1. clean copper (111) versus OH-terminated amorphous HfO₂ (6.7 OH/nm²), initial uptake of (cyclopentadienyl)trimethoxohafnium after the inhibitor bis(dimethylamino)dimethylsilane (100 Pa; a layer with a one-molecule gap in each cell wherever it stays), gas-phase precursor at a pressure of 10 Pa: transition-state theory on r²SCAN+rVV10 (no better than guessing on published processes) (remark: this method missed its lab check on sticking probabilities; first steps on ideal surfaces, not a film's selectivity; one patch of a glass that a learned potential made; the limits are for a further step that takes 1 s or no time; this approach missed its lab check on selectivity; uptake on HfO2 may be too high) lower bound on log10(r_uptake on Cu(111) / r_uptake on HfO₂) at 150 °C -1.7, lower bound on log10(r_uptake on Cu(111) / r_uptake on HfO₂) at 250 °C -5.2, lower bound on log10(r_uptake on Cu(111) / r_uptake on HfO₂) at 350 °C -6.6, upper limit of log10 of the uptake rate on Cu(111) over that on HfO₂ at 150 °C -0.2, upper limit of log10 of the uptake rate on Cu(111) over that on HfO₂ at 250 °C -1.4, upper limit of log10 of the uptake rate on Cu(111) over that on HfO₂ at 350 °C -2.4